GeOSe in #144
functional: PET-MAD-S 1.6 (machine-learned potential)
bulk modulus K: 35 GPa

Cd₂MgPd₅ in #139, at the lattice parameters of MgPd₅Zn₂
functional: PET-MAD-S 1.6 (machine-learned potential)
bulk modulus K: 199 GPa